Task: estimate the PBE result for AuZn (space group No. 221) (on the lattice of AuCd).
Answer: density of states within about 0.2 eV of the Fermi level 0.274 states/eV per atom and mean Fermi velocity 14.34 10⁵ m/s

Task: estimate the PBEsol result for HfSi3C2Ge2 (space group P3m1) (at 6 GPa).
Answer: density of states within about 0.2 eV of the Fermi level 0.362 states/eV per atom

Task: estimate the r2SCAN result for Fe4CoPd2Ni (space group No. 160).
Answer: density of states within about 0.2 eV of the Fermi level 0.890 states/eV per atom, spin polarisation near the Fermi level -73.52 % and largest spin moment on one atom 3.139 μB

Task: estimate the PBE+D3(BJ) result for CuSn2ZnO4 (space group No. 99) (at 0.5 GPa).
Answer: density of states within about 0.2 eV of the Fermi level 0.231 states/eV per atom

Q: What does LDA give for TiSSe (space group No. 186)?
A: The density of states within about 0.2 eV of the Fermi level is 0.284 states/eV per atom.

Q: What does rVV10 give for InB2As3 (space group Fmm2)?
A: The density of states within about 0.2 eV of the Fermi level is 0.086 states/eV per atom.

Q: What does PBE give for Sr2HfNbO6 (space group P4/mmm) (+1.5% uniaxial strain along [001])?
A: The density of states within about 0.2 eV of the Fermi level is 0.279 states/eV per atom, the energy relative to the unstrained cell is 2.682 meV/atom and the uniaxial stress, positive in tension is 4.296 GPa.

Q: What does rev-vdW-DF2 give for ZrSnS2Se2 (space group No. 6)?
A: The density of states within about 0.2 eV of the Fermi level is 0.175 states/eV per atom.